Computed values

Crystal, Case, Functional, Remark, Distance from the attacked B to the leaving N [Å], Distance from the attacked B to the molecule's attacking H [Å], Distance from the molecule's attacking H to the transferred H [Å], Distance from the leaving N to the transferred H [Å]
"H-containing amorphous SiBCN (8 at.% H, simulated as Si28B24N54C8H10)", "reaction B-N + H2 → B-H + H-N of one molecule with one B-N bond, at one 1.55 Å bond picked for a low transition state, with the attacked B bonded to 3 N, and the leaving N to 2 B and 1 Si at angles of 105° and 118° to the bond, in the product", r2SCAN+rVV10, the glass is a bond-switching model, 2.90, 1.20, 1.87, 1.02
amorphous BN with sp² bonding, "reaction B-N + H2 → B-H + H-N of one molecule with one B-N bond, at one 1.45 Å bond picked as typical, with the attacked B bonded to 3 N, and the leaving N to 3 B at angles of 116° and 130° to the bond, with the molecule beside it, before it reacts", r2SCAN+rVV10, the glass is a bond-switching model, 1.47, 1.76, 0.75, 2.20